Formula  Symmetry  Functional  Calculated smallest direct gap [eV]
SbGaO3  Pcca  r²SCAN+D3(BJ)-ATM  1.977